Computed values

C2H3K2O5P [#14] / r²SCAN+rVV10 / G: 14.1 GPa / Young's modulus E: 36.1 GPa / Poisson's ratio ν: 0.28 / volumetric mass density: 2.30 g/cm^3 / K: 26.3 GPa / universal anisotropy: 0.77